Calculated properties

PET-OMat-S (machine-learned potential) run on L10 NiCu in P4/mmm, manganese replacing copper (Mn_Cu), 1 of 16 replaced finished: substitution energy E_sub = -0.5 eV
DFT-PBEsol run on KLaHf2O6 in I-42m, neutral oxygen vacancy (V_O) (4-fold site), 40-atom host supercell finished: maximum atomic displacement in the host lattice = 0.247 Å
WC run on Pt5CdAs in P4/mmm, silicon replacing arsenic (Si_As), 1 of 4 replaced (remark: doubtful) finished: DOS within ~0.4 eV of EF = 0.478 states/eV per atom
DFT-PBEsol run on B6N3AsP2 in Cm finished: formation energy from the elements = -0.3 eV/atom
DFT-PBE run on ThCr2Si2-type BaPd2As2 in I4/mmm, neutral As vacancy, 25-atom cell (remark: doubtful: the average over energy may be far from the value at the Fermi level itself, and can even change the other way) finished: DOS within ~0.4 eV of EF = 0.481 states/eV per atom
PBE0@PBE run on anosovite-type Ta3N5(001) slab, slab thickness = 10.3 Å finished: computed Eg = 3.0 eV
DFT-PBE run on HfMoN2(11-20) slab in P-6m2, slab thickness = 4.4 Å finished: conduction band minimum below the vacuum level = 3.4 eV
DFT-PBE run on WPt in Pmma, (001) surface, 10.0 Å film finished: work function Φ = 5.1 eV